Computed values

* m-zirconia, aluminum substituting for zirconium next to carbon substituting for oxygen, charge +3, at a 3-fold site of O, C1 symmetry, atom: the defect's Al, with 4 O and 1 C as neighbours: r2SCAN meta-GGA largest eigenvalue of the on-site force-constant matrix (all other atoms held fixed) 32.2 eV/Å², on-site force constant along the intermediate principal axis (all other atoms fixed) 20.1 eV/Å², self-force constant along the softest principal axis with the rest of the lattice frozen 15.7 eV/Å²
* amorphous Al$_2$O$_3$ surface with OH at an areal density of 7.2 nm⁻², O atom (bonded to H and C, and to Al of the surface) of intact adsorbed EtOH, coverage = 0.90/nm2: PBEsol ΔSCF on r²SCAN+rVV10 geometries (remark: not checked against measurements; one small patch, and a learned potential made the glass; the surface is metastable, as it has a lower form) core-level O 1s binding-energy shift (relative to O bonded to H and C in gaseous EtOH) 0.83 eV
* a-InGaZnO (In:Ga:Zn = 4:2:3), O atom (neighbours Zn at 2.02 Å (which has 4 O), In at 2.04 Å (5 O), Zn at 2.11 Å (5 O), In at 2.12 Å (6 O)), pristine, quenched model 1, 1 eV broadening, energies calibrated against the measured ZnO peak: LAK with a full core hole on r²SCAN geometries (remark: not checked against measurements; a learned potential made the glass) peak absorption cross section at the oxygen K edge (1st peak out of 5) 0.70 Mb, σ$_{peak}$ (O K-edge, 2nd of 5 peaks) 0.62 Mb, O K-edge XANES intensity at the top of peak 3 of 5 (as a cross section) 0.87 Mb, absolute height of the 4th of 5 oxygen K-edge XAS peaks 0.84 Mb, absolute height of the 5th of 5 oxygen K-edge XAS peaks 0.35 Mb
* hydroxylated monoclinic HfO2(-111), with 2.3 terminal OH and 2.3 bridging OH per nm², reaction (O)2Hf(NEtMe)2* + H2O → (O)2Hf(NEtMe)(OH)* + HNEtMe (co-reactant's ligand exchange; following O-H* + Hf(NEtMe)4 → O-Hf(NEtMe)3* + HNEtMe and then O-H* + O-Hf(NEtMe)3* → (O)2Hf(NEtMe)2* + HNEtMe; the grafted Hf is bonded to three O of the surface), 1.31 nm² cell: r²SCAN+rVV10 (remark: this method missed its lab check on barriers) activation energy from the adsorbed state 0.77 eV, E$_{TS}$ − E(separated reactants) -0.62 eV, reverse reaction barrier relative to the adsorbed product state 0.71 eV, max(E$_j$ − E$_i$) over all states i and later states j of the reaction path, including the desorbed state 1.44 eV
* an isolated pair of neutral He and Ir atoms, lowest electronic state found, classical scattering by the repulsive part of the potential, by centre-of-mass energy: scalar-relativistic Hartree-Fock (remark: not checked against measurements) MTCS at 100 eV 1.69 Å², MTCS at 300 eV 0.910 Å², MTCS at 1000 eV 0.398 Å², MTCS at 3000 eV 0.160 Å²
* amorphous InGaZnO4 of low density (5.24 g/cm³), O atom (neighbours Zn at 1.98 Å (which has 4 O), In at 2.09 Å (4 O), In at 2.10 Å (5 O); 3.52 Å from the defect) at an O vacancy holding one H (charge 0; as H on metal; the missing O was bonded to 1 In, 1 Ga and 1 Zn; nearest metals Zn at 1.9 Å, In at 2.3 Å, Ga at 3.2 Å, In at 3.7 Å and In at 3.8 Å): LAK on r²SCAN geometries (remark: not checked against measurements; a learned potential made the glass; it may ionize in a larger cell; this form is never the stable one in HSE06) isotropic ¹⁷O hyperfine constant a$_{iso}$ -91.0 MHz, principal value of A(¹⁷O) with the smallest magnitude -88.0 MHz, intermediate-magnitude ¹⁷O A-tensor principal component -89.0 MHz, principal ¹⁷O HFCC (largest in magnitude) -96.0 MHz
* reaction NbCp2* → Nb(Cp)* + (Cp)* on Si-terminated NbSi2(10-12): r²SCAN+rVV10//rev-vdW-DF2 (remark: this method puts whole depositions too far uphill) reaction energy for separately adsorbed reactants and products -1.13 eV
* elementary step MoO(NH$_3$)Cl$_3$* → MoO(HCl)(NH$_2$)Cl$_2$* on β-Mo$_2$N(001) with Mo/N termination: rev-vdW-DF2 d(N–H) at the transition state for the bond being cleaved 1.50 angstrom, transition-state Cl–H distance for the bond being formed 1.45 angstrom, magnitude of the imaginary vibrational wavenumber at the saddle point, slab kept rigid 458 cm^-1, net Bader charge of the adsorbate at the transition state -1.22 e, ZPE correction to E$_a$,fwd -0.17 eV
* gaseous Mg(SMe)2, name: bis(methanethiolato)magnesium: B2GP-PLYP-D3(BJ)//ωB97X-D3(BJ) (remark: not checked against measurements) ionization energy without geometry relaxation 8.72 eV, adiabatic ionisation potential (AIP) 8.44 eV, vertical first electron affinity 0.11 eV, adiabatic electron affinity 0.87 eV, VDE of the anion 1.54 eV
* adlayer of NO on the Si-terminated (10$\bar{1}$2) surface of TaSi$_2$, slab area 1.53 × 10⁻¹⁴ cm² per cell: rev-vdW-DF2 (remark: not checked against measurements; the surface itself rearranges; at best metastable in rev-vdW-DF2; lies above a mixture of thinner and denser layers in rev-vdW-DF2) average binding energy per adsorbate at 8.5 per nm², with negative meaning bound -1.97 eV
* solid In(C7H13N2)(Me)2 (C7H13N2 has SMILES CN=C(C)C=C(C)[N-]C), molecular crystal, space group P21212, hypothetical packing copied from the Al analogue: r²SCAN+rVV10//rev-vdW-DF2 (remark: the same calculation in rev-vdW-DF2 missed its lab check on differences between like compounds; the real compound may be bridged, and far less volatile) magnitude of the static lattice energy (vibrations neglected) 104.6 kJ/mol, enthalpy of sublimation at 298 K 98.0 kJ/mol
* amorphous indium-gallium oxide (1:5 In:Ga), Ga atom (bonded to 5 O; 3.27 Å from the defect) at interstitial H (charge -1; as H on metal; nearest metals Ga at 1.6 Å, Ga at 2.6 Å, Ga at 3.1 Å, Ga at 3.2 Å and Ga at 3.3 Å): LAK on r²SCAN geometries (remark: such values missed their lab check; a learned potential made the glass; usually not the lowest form at this charge) nuclear quadrupole coupling constant C_Q of ⁷¹Ga 17.0 MHz
* slab model of the monoclinic Hf$_{0.5}$Zr$_{0.5}$O$_2$ (001) surface (P21/c, free-standing, 2 cation layers), Hf and Zr on alternating planes, each surface covered with 2 H$_2$O per 27 Å² cell: r²SCAN+rVV10 (remark: not checked against measurements; sensitive to the arrangement of H; the k-mesh can miss a band edge) electron affinity (E$_{vac}$ − bulk E$_C$), higher-E$_{vac}$ face 2.12 eV, electron affinity from the bulk CBM at the surface with the lower vacuum level 1.88 eV
* Rh_ads on Si-terminated B20-RhSi(110), ideal bulk truncation, energetically most favorable termination: r2SCAN meta-GGA (remark: not checked against measurements; a lower path may exist; uses lower magnetic states in which it wasn't relaxed) attempt frequency ν$_0$ (Vineyard) across [001] 7.5 THz, imaginary frequency of the transition state across [001] (absolute value) 3.2 THz
* third transition state in the aqueous cleavage of the Ga-O bond of Ga(OH)2(H2O)-OGa(OH)2(H2O) (a cluster model of Ga2O3) by NH2OH (by its O), 3 further explicit waters, etchant at 1 mol/L, a path on which the metal first binds the new group; at this point: Ga-O breaks: B3LYP-D4/C-PCM interatomic distance r(Ga-O) for the bond to the departing group 2.754 angstrom, imaginary-mode frequency ν$_i$ (magnitude) 102 cm^-1
* clean Ru(0001), methoxo(methyl)bis(methylcyclopentadienyl)hafnium adsorbed on a full inhibitor layer of 3-hexyne (bound by hexyne → C6H9* + ½ H2; 3.2 per nm²), less one molecule per cell,, 1.57 nm² of surface per supercell: optB88-vdW//r²SCAN+rVV10 (remark: not checked against measurements) adsorption energy of the intact molecule, negative when bound -0.81 eV
* the gas-phase dissociative electron attachment e⁻ + SiCl2(SMe) → SiCl(SMe) + Cl⁻: B2GP-PLYP-D3(BJ)//ωB97X-D3(BJ) (remark: not checked against measurements) thermochemical threshold at 0 K -0.68 eV
* amorphous indium-zinc oxide (1:3 In:Zn), O atom (of a hydroxyl; neighbours Zn at 1.99 Å (which has 4 O), Zn at 2.01 Å (4 O), Zn at 2.02 Å (4 O); H at 0.995 Å; 1.0 Å from the defect) at interstitial H (charge +1; as a hydroxyl; nearest metals Zn at 2.5 Å, Zn at 2.5 Å, Zn at 2.5 Å, Zn at 2.6 Å and Zn at 2.7 Å), broadened by 1 eV, energy scale aligned to the experimental peak of ZnO: r²SCAN with a full core hole (remark: not checked against measurements; a learned potential made the glass) peak absorption cross section at the oxygen K edge (1st peak out of 2) 1.32 Mb, σ$_{peak}$ (O K-edge, 2nd of 2 peaks) 0.99 Mb
* ZnO (P63mc) with H on 2.78% of the O sites (1.2×10²¹ cm⁻³), periodic array of neutral dopants, at the undoped r2SCAN lattice, site symmetry 3m, no spin-orbit coupling: TASK on r²SCAN geometries (remark: not checked against measurements; another form is close in energy, and other methods may prefer it) electron–dopant coupling strength (RMS matrix element × cell volume, Δk = 0.60 Å⁻¹, 1.05 eV from the CB edge) 160 eV Å³
* the aqueous cleavage of the Ge-Si bond of Ge(OH)2F-SiH3 (a cluster model of SiGe) by F⁻, 3 further explicit waters, etchant at 1 mol/L, associative path: r²SCAN-D4/SMD//B3LYP-D4 (remark: this method missed its lab check; in ωB97M-V/SMD it lies below a neighboring minimum, so is no barrier from that side) ΔG‡(TS1) vs. separated reactants (Ge–F formation, 25 °C) 4.2 kJ/mol, relative Gibbs energy of the third transition state (hydrogen transfer, 25 °C, separated reactants = 0) 134.2 kJ/mol
* Σ13 (510)[001] symmetric tilt grain boundary in θ-CuAl2: r2SCAN meta-GGA (remark: may include another fault beside the boundary; a lower structure may exist) nearest-neighbor Al-Al distance (shortest) 2.63 angstrom, minimum Al-Cu distance 2.35 angstrom, nearest-neighbor Cu-Cu distance (shortest) 2.38 angstrom
* gaseous HfCl3(OH), name: trichloro(hydroxo)hafnium: ωB97X-D3(BJ) energy of zero-point vibrations 0.436 eV, ω$_{min}$ (harmonic) 98 cm^-1, harmonic wavenumber of the highest-frequency mode 4013 cm^-1
* bixbyite indium oxide [Ia$\bar{3}$, cubic], palladium substituting for indium, charge +1, on the In site with 6 O at 2.18 Å, atom: O with 1 Pd at 2.03 Å and 3 In at 2.19 to 2.26 Å, 2.0 Å from the defect: r²SCAN ΔSCF (remark: such values missed their lab check) O 1s XPS chemical shift relative to the defect-free host 0.56 eV, initial-state component of the oxygen 1s XPS chemical shift, referenced to the defect-free host 0.93 eV, ΔE$_B$(O 1s) due to final-state effects (vs. the pristine host) -0.37 eV
* SrPd$_5$ [P6/mmm, hexagonal], r2SCAN lattice parameters and atomic positions: r²SCAN + Boltzmann transport with a constant relaxation time (remark: this method missed its lab check on Hall coefficients for a constant mean free path; the mean Hall coefficient's sign depends on the scattering that is assumed) ordinary low-field Hall coefficient R$_H$ for B ∥ a at 295 K (negative for electrons) -1.03 ×10⁻¹⁰ m³/C, low-field ordinary Hall coeff. (295 K, B ∥ c, n-type negative) 0.734 ×10⁻¹⁰ m³/C, directional mean of the ordinary Hall coefficient for ω$_{cτ}$ ≪ 1 at 295 K (R$_H$ < 0 for electrons) -0.442 ×10⁻¹⁰ m³/C